Calculated properties

Q: What does HISS give for substitutional F at the O site in amorphous InGaZnO₄ (at an O site originally bonded to Ga at 1.84 Å, Zn at 1.96 Å, In at 2.19 Å) (remark: a learned potential made the glass; not checked against measurements; one site in one model)?
A: The reaction energy of filling the O vacancy (negative if favourable) (from ½F2, charge 0 when empty and +1 when filled, Fermi level at the conduction band minimum) is -5.00 eV and the reaction energy of filling the O vacancy (negative if favourable) (from ½F2, charge +2 when empty and +1 when filled, Fermi level at the conduction band minimum) is -4.79 eV.